Simulation summary

## Mo(CO)5* on a-TiO2 (4.1 OH/nm², formed via Mo(CO)6 → Mo(CO)5* + CO), H2 adsorbed, 1.46 nm² cell
r2SCAN+rVV10 results
remark: one patch of a glass that a learned potential made
nearest-neighbour distance from the molecule's H to surface Ti: 3.24 Å
net charge of the adsorbed molecule by Bader charge analysis: 0.00 e